r2SCAN on HSE06 geometries run on beta-Si3N4, mercury-for-silicon substitution, charge 0, spin 1, about Cs symmetry, nucleus: Si with 4 N at 1.72 to 1.73 Å, 1.73 Å from the atom with the most spin finished: atomic spin population (Voronoi partitioning) = -0.002 electrons
HSE06 run on 4H-SiC (P63mc), rhodium in an interstitial position, 4H polytype, charge 0, spin 1/2, about C1 symmetry, nucleus: Si with 3 C at 1.84 to 1.99 Å and 1 Rh at 2.14 Å, 2.66 Å from the atom with the most spin finished: atomic spin population (Voronoi partitioning) = 0.022 electrons, local s-channel spin population (PAW-sphere projection) = 0.002 electrons, p-orbital spin population in the atom's PAW sphere = 0.007 electrons, d contribution to the site's PAW-sphere spin magnetisation = -0.001 electrons
PBEsol on HSE06 geometries run on sapphire (Al2O3), hafnium–oxygen defect pair (Hf(Al)–O(i)), charge 0, spin 1/2, about C1 symmetry, nucleus: Al with 7 O at 1.88 to 2.12 Å, 1.98 Å from the atom with the most spin (remark: this charge is never the stable one) finished: atomic spin population (Voronoi partitioning) = -0.003 electrons
HSE06 run on cubic GaP, copper-for-gallium substitution, charge -1, spin 1/2, about C1 symmetry, nucleus: P with 1 Cu at 2.29 Å and 3 Ga at 2.32 to 2.35 Å, 2.29 Å from the atom with the most spin finished: atomic spin population (Voronoi partitioning) = 0.052 electrons, local s-channel spin population (PAW-sphere projection) = 0.003 electrons, p-orbital spin population in the atom's PAW sphere = 0.030 electrons, d contribution to the site's PAW-sphere spin magnetisation = 0.001 electrons
DD-PBE0 on HSE06 geometries run on alpha-GaN, manganese–phosphorus defect pair (Mn(Ga)–P(N)), charge 0, spin 2, about C3v symmetry, nucleus: Mn with 3 N at 1.99 Å and 1 P at 2.24 Å, part of the defect and with the most spin finished: atomic spin population (Voronoi partitioning) = 3.839 electrons
DD-PBE0 on HSE06 geometries run on HfZrO4 (Pc), F on O's site next to La on Hf's site, polar orthorhombic phase, Hf and Zr in alternate (001) planes, charge -1, spin 1/2, on the O site with 1 Hf and 2 Zr at a mean 2.11 Å, about C1 symmetry, nucleus: La with 7 O at 2.21 to 2.82 Å and 1 F at 2.44 Å, part of the defect, 3.83 Å from the atom with the most spin finished: atomic spin population (Voronoi partitioning) = 0.003 electrons
PBEsol on HSE06 geometries run on w-AlN, hafnium–hydrogen defect pair (Hf(Al)–H(i)), charge +1, spin 1/2, about Cs symmetry, nucleus: Hf with 5 N at 2.03 to 2.92 Å and 1 H at 2.08 Å, part of the defect, 2.08 Å from the atom with the most spin (remark: this charge is never the stable one) finished: atomic spin population (Voronoi partitioning) = 0.023 electrons
HSE06 run on antiferrodistortive SrTiO3, osmium-for-titanium substitution, charge -1, spin 1/2, about C4h symmetry, nucleus: Ti with 6 O at 1.85 to 2.02 Å, 3.87 Å from the atom with the most spin, mean of 2 alike (remark: some of the distortion may be the host's own) finished: atomic spin population (Voronoi partitioning) = -0.021 electrons, p-orbital spin population in the atom's PAW sphere = -0.001 electrons, d contribution to the site's PAW-sphere spin magnetisation = -0.021 electrons
DD-PBE0 on HSE06 geometries run on hexagonal BN, silicon–vacancy defect pair (Si(B)–Va(N)), at the measured lattice, charge -1, spin 1/2, about C2 symmetry, nucleus: Si with 2 N at 1.85 to 1.86 Å and 2 B at 1.96 to 1.97 Å, part of the defect and with the most spin finished: atomic spin population (Voronoi partitioning) = 0.379 electrons
DD-PBE0 on HSE06 geometries run on m-ZrO2, manganese-for-zirconium substitution, charge +2, spin 1/2, about C1 symmetry, nucleus: Mn with 6 O at 1.84 to 2.00 Å, part of the defect and with the most spin (remark: the ground state is unsure; may be spin-contaminated) finished: atomic spin population (Voronoi partitioning) = 2.961 electrons
r2SCAN on HSE06 geometries run on α-Ge, vacancy–hydrogen defect pair (Va(Ge)–H(i)), at the measured lattice, charge 0, spin 1/2, about Cs symmetry, nucleus: Ge with 4 Ge at 2.45 Å, 4.14 Å from the atom with the most spin (remark: probably depends on the cell's size; sensitive to the k-mesh) finished: atomic spin population (Voronoi partitioning) = 0.032 electrons
DD-PBE0 on HSE06 geometries run on c-Si, carbon–tellurium defect pair (C(Si)–Te(Si)), charge +1, spin 1/2, about C3v symmetry, nucleus: Si with 4 Si at 2.35 to 2.36 Å, 8.29 Å from the atom with the most spin, mean of 3 alike (remark: sensitive to the k-mesh) finished: atomic spin population (Voronoi partitioning) = 0.005 electrons
r2SCAN on HSE06 geometries run on quartz (SiO2) (P3221), cadmium-for-silicon substitution, charge +1, spin 3/2, about C1 symmetry, nucleus: Si with 4 O at 1.59 to 1.66 Å, 3.78 Å from the atom with the most spin (remark: a lower, rearranged state exists) finished: atomic spin population (Voronoi partitioning) = -0.012 electrons
HSE06 run on HfO2 (Pca21), Ta on Hf's site next to Y on Hf's site, charge +1, spin 1/2, about C1 symmetry, nucleus: Ta with 7 O at 1.92 to 2.25 Å, part of the defect, 4.84 Å from the atom with the most spin (remark: the electron may be partly the host's own) finished: atomic spin population (Voronoi partitioning) = 0.000 electrons
HSE06 run on rutile SnO2, gold-for-tin substitution, charge -1, spin 1, about D2h symmetry, nucleus: Sn with 6 O at 2.02 to 2.07 Å, 3.72 Å from the atom with the most spin, mean of 4 alike (remark: the ground state is unsure) finished: atomic spin population (Voronoi partitioning) = 0.003 electrons, local s-channel spin population (PAW-sphere projection) = 0.001 electrons, p-orbital spin population in the atom's PAW sphere = 0.001 electrons, d contribution to the site's PAW-sphere spin magnetisation = 0.002 electrons, f-orbital spin population in the atom's PAW sphere = 0.001 electrons
HSE06 run on zincblende Si0.5Ge0.5, platinum-for-silicon substitution, an ordered alloy, charge +1, spin 1/2, about C3v symmetry, nucleus: Si with 4 Ge at 2.40 Å, 7.8 Å from the atom with the most spin, mean of 3 alike (remark: sensitive to the k-mesh) finished: atomic spin population (Voronoi partitioning) = 0.012 electrons, local s-channel spin population (PAW-sphere projection) = 0.001 electrons, p-orbital spin population in the atom's PAW sphere = 0.005 electrons